Task: estimate the CHGNet 0.3.0 (machine-learned potential) result for AlC$_2$Nb$_3$ (P6$_3$/mmc) (+2% biaxial strain in the (0001) plane).
Answer: V/N 14 Å^3/atom

Task: estimate the DFT-PBEsol result for CoNiO3 (R-3) (-1.5% biaxial strain in the (0001) plane).
Answer: V/N 8 Å^3/atom

Task: estimate the PBE+D4 result for In$_2$NP (P3m1).
Answer: V/N 21 Å^3/atom

Q: What does MACE-MPA-0 (machine-learned potential) give for AsBCrNi (Pm) (at 6 GPa)?
A: The V/N is 11 Å^3/atom.